First-principles data

pristine (0001) facet of α-phase Al2O3, surface Al atom (bonded to 3 O, and to N of the adsorbate; 0.6 Å above the adsorbate-free surface's top heavy atom; one of 2 alike) beside reacted SiMe2(NMe2)2 (split into C4H12NSi (on Al and O) and C2H6N (on Al)), coverage 0.73 per nm²
functional: HSE06 ΔSCF on r²SCAN+rVV10 geometries
remark: its lab check passed, but had no case like this; other products may be lower
core-level Al 2p3/2 binding-energy shift (relative to the substrate's own line): -0.75 eV